Calculated properties

Mo6VTi (P4/mmm), W_{V}, 1 in every 4 substituted by DFT (PBEsol) → density of states within about 0.4 eV of the Fermi energy 0.613 states/eV per atom
GaPt5Mg (P4/mmm), Al_{Ga}, 1 in every 4 substituted by HSE06 hybrid DFT → density of states within about 0.4 eV of the Fermi energy 0.543 states/eV per atom
AlAuCaSr (Amm2) by MACE-MPA-0 (machine-learned potential) → average volume per atom 29.7 Å³ per atom
MoW6 (I4/mmm), (100) facet, 6.3 Å thin film by HSE06 hybrid DFT → theoretical band gap 0.00 eV
Zr3Ca2O8 (C2/m), (100) facet, 10.5 Å thin film by SG4 (remark: doubtful: it includes the strain energy of another functional's geometry) → surface energy per unit area 0.67 J m⁻²
PdCo4Mn (P2/m), Pt_{Pd}, 1 in every 6 substituted by r2SCAN meta-GGA → density of states within about 0.4 eV of the Fermi energy 0.685 states/eV per atom, spin polarisation in the vicinity of the Fermi level -58.39 %, net μ_spin per cell 68.92 μ_B, highest spin moment of any atom 3.774 μ_B
Y5SbBi4 (Immm) by r2SCAN meta-GGA → average volume per atom 31.3 Å³ per atom
Ga2SeS (R-3m), neutral V_{S}, periodic cell with 32 atoms by DD-r2SCANH → theoretical largest energy gap near the Fermi level 1.230 eV, theoretical electronic gap between occupied and empty levels 1.230 eV
Sb3AsS6 (P21/m), P_{S} (site 3 of 6), 1 in every 24 substituted by r2SCAN+D3(BJ) → substitution energy 1.44 eV
In2Cu (I41/acd), neutral V_{Cu}, periodic cell with 24 atoms by DFT-LDA → density of states within about 0.4 eV of the Fermi energy 0.339 states/eV per atom
CdPb2Se3 (P-3m1), (10-10) facet, 14.6 Å thin film by HSE06 hybrid DFT → mean NN distance 2.826 angstrom, distance between the top and bottom atomic planes of the slab 13.40 angstrom, separation of the closest pair of atoms 2.664 angstrom
Sn2Hf6Ge (P-62m), (10-10) facet, 13.1 Å thin film by PET-OMAD-S (machine-learned potential) → surface energy per unit area 1.71 J m⁻²
Pd2Mg (Pnma), (001) facet, 16.2 Å thin film by DFT (PBEsol) → density of states within about 0.2 eV of the Fermi energy 0.455 states/eV per atom
BiSb3SeTe5, sheet by HSE06@PBE (remark: doubtful) → ionization energy 5.12 eV
Ta3Si5Ge (C2) by r2SCAN meta-GGA → density 9.506 g cm⁻³, mean NN distance 2.565 angstrom, unit cell dimension a 4.807 angstrom, lattice parameter b 8.341 angstrom, cell length c 6.587 angstrom, lattice angle β of the conventional cell 90.10 °
InB2P2As (P3m1), (11-20) facet, 5.2 Å thin film by HISS → theoretical lowest direct bandgap 0.937 eV